First-principles data

| formula | symmetry | system | method | mean transverse strain [%] |
|---|---|---|---|---|
| intermetallic NiAl2 | P-3m1 | uniaxially strained by -0.8% along [0001] | DFT-PBEsol | 0.182 |